Computed values

We ran DFT-PBE on Mo3Si3C5 (Cm) and found that its DOS near EF (about ±0.4 eV) is 0.318 states/eV per atom.